Simulation summary

The band of the antisymmetric Si-H stretch of SiH2 bonded to Cl and Si (one mode per cell) at the reacting site after the step SiH2Cl2(g) → SiH2Cl* + Cl* (at an adatom and the nearest rest atom (bare Si and bare Si)) on clean Si(111)-2×2 with adatoms (in-plane cell area of 1.5 nm²) was studied in PBEsol (remark: not checked against measurements; the product may have lower forms), where its per-cell infrared absorption intensity for light polarized normal to the surface equals 0.0 km/mol.